DFT results

Calculations on potassium substituting for barium (K(Ba)) in Ba₂OsInO₆ (Fm-3m) (1/6 substitution) with r2SCAN (remark: not the ground state) yield a total magnetic moment per cell of 8 μ_B and a maximum local spin moment of 1.487 μ_B.

With PBEsol, we obtain for Co₈Al₃B (P422) a formation energy of 0.00 eV atom⁻¹.

With PBEsol, we obtain for zinc substituting for tin (Zn(Sn)) in Cu₅Sn (F-43m) (1/4 substitution) a DOS within ~0.4 eV of E_F of 0.385 states/eV per atom.

With PBEsol, we obtain for lead substituting for aluminum (Pb(Al)) (next to 6 Al and 6 Ga) in ordered Ga₀.₄Al₀.₆ (R-3m) (1/21 substitution) a DOS within ~0.4 eV of E_F of 0.377 states/eV per atom.

With r2SCAN+D3(BJ), we obtain for a sheet of GaAlS3 (Cmc21) (1 layer) an electron affinity of 3.66 eV.

Calculations on a (100)-oriented surface of Ti₂Ni₂Sn (P4₂/mnm) (film 13.5 angstroms in thickness) with HSE06 yield a computed bandgap of 0.00 eV.

Calculations on a (110)-oriented surface of MgTaNi₂ (P4/mmm) (film 4.3 angstroms in thickness) with PBEsol yield a DOS within ~0.2 eV of E_F of 0.785 states/eV per atom.

With r2SCAN, we obtain for a (001)-oriented surface of FeCu₈ (I4/mmm) (film 7.1 angstroms in thickness) (remark: not the ground state) a WF of 4.48 eV.